First-principles data

AgZn2GaSe4 [Pm] by r²SCAN → elastic modulus c46 0.4 GPa
Rh4Zn3Sn [R-3m] by r²SCAN → elastic modulus c11 318 GPa, elastic modulus c12 138 GPa, elastic modulus c13 124 GPa, elastic modulus c33 322 GPa, elastic modulus c44 73.7 GPa, elastic modulus c14 -20.0 GPa
SrRu2Al9 [P6/mmm, No. 191] by r²SCAN → elastic modulus c11 144 GPa, elastic modulus c12 74.3 GPa, elastic modulus c13 60.2 GPa, elastic modulus c33 91.0 GPa, elastic modulus c44 64.0 GPa
DyOF [R-3m, No. 166] by r²SCAN → elastic modulus c11 256 GPa, elastic modulus c12 111 GPa, elastic modulus c13 107 GPa, elastic modulus c33 228 GPa, elastic modulus c44 86.0 GPa, elastic modulus c14 25.3 GPa
Cu2AuSn4 [R-3m, No. 166] by r²SCAN → elastic modulus c11 115 GPa, elastic modulus c12 70.0 GPa, elastic modulus c13 57.3 GPa, elastic modulus c33 140 GPa, elastic modulus c44 31.8 GPa, elastic modulus c14 -5.9 GPa
WCr5 [Cmmm, No. 65] by r²SCAN → elastic modulus c44 106 GPa, elastic modulus c55 109 GPa, elastic modulus c66 160 GPa
Sc2RhGe [P2_1/m, No. 11] by r²SCAN → elastic modulus c11 196 GPa, elastic modulus c12 80.6 GPa, elastic modulus c13 76.2 GPa, elastic modulus c22 207 GPa, elastic modulus c23 91.7 GPa, elastic modulus c33 99.1 GPa
V3Ir5 [Cmmm, No. 65] by r²SCAN → elastic modulus c11 500 GPa, elastic modulus c12 221 GPa, elastic modulus c13 221 GPa, elastic modulus c22 464 GPa, elastic modulus c23 244 GPa, elastic modulus c33 462 GPa